{"formula": "YCuGa5", "sg": "P4/mmm, tetragonal", "xc": "r2SCAN", "mean atomic volume [A^3/atom]": 17.9}